Calculated properties

film of bcc tantalum(110) on rutile ruthenium dioxide (110) | r2SCAN+rVV10 | work of separation: 4.81 J/m² | shortest distance across: 1.88 Å | contact potential: -0.439 eV
film of cubic indium phosphide (110) on tetragonal barium calcium tungstate (112) | r2SCAN+rVV10 | work of separation: 0.876 J/m² | shortest distance across: 2.12 Å | interface dipole: 1.28 eV
junction between AlAsP (P content 62.5%) and gallium phosphide (substrate: GaAs₀.₄₃₇₅P₀.₅₆₂₅(001)) | HSE06 with spin–orbit coupling | electron barrier from the first layer into the second: 0.318 eV | hole barrier from the first layer into the second: -0.430 eV | computed first layer's gap: 2.07 eV | computed second layer's gap: 1.95 eV
lithium in contact with gallium phosphide (110) | r²SCAN | interface energy: -2.48 J/m²